DD-RSH-CAM, as a correction to r²SCAN run on zinc-blende boron nitride(110) surface (remark: about 0.6 eV more on a face of like energy) finished: electron affinity by DD-RSH-CAM = 1.06 eV, ionisation energy by DD-RSH-CAM at the most stable face = 7.63 eV [experiment: BN (cubic, F-43m): electron affinity -0.3 eV]